{"compound": "tungsten thermal ALD on the W(110) surface by alternating WF6 and CH3CH(CH3)OH pulses", "system": "doses: 10 Pa for 2 s then 100 Pa for 10 s, with 5 s purges", "method": "a mean-field microkinetic model on r2SCAN+rVV10//rev-vdW-DF2 (worse than guessing on published processes)", "remark": "this model missed its lab check; no growth of W, with solid WC favoured; that may be false, as this functional puts deposition too far uphill", "net number of W atoms deposited per unit area per cycle at 200 °C [atoms/nm²]": 0.00, "net number of W atoms deposited per unit area per cycle at 300 °C [atoms/nm²]": 0.00}